We ran AM05 on Ba₃ZnO₄ in R3̄c, rhombohedral and found that its hole mass (harmonic mean over directions) is 1.004 m_e. We ran r2SCAN+D3(BJ) on SrHgGeSe₄ in Ama2, orthorhombic (at a pressure of 3 GPa) and found that its hole mass (harmonic mean over directions) is 0.519 m_e. We ran DFT (r2SCAN) on CdGe₂ in R3̄m, rhombohedral (fixed MgGe₂ cell) and found that its elastic constant C13 is 65.74 GPa, its elastic constant C33 is 122.5 GPa, its elastic constant C44 is 17.47 GPa, its Poisson's ratio (Hill average) is 0.361, its longitudinal speed of sound in a polycrystal is 4.051 km/s and its transverse speed of sound in a polycrystal is 1.890 km/s. When C14H8Se2 in Pbca is calculated with rVV10, the hole mass (harmonic mean over directions) is 1.502 m_e.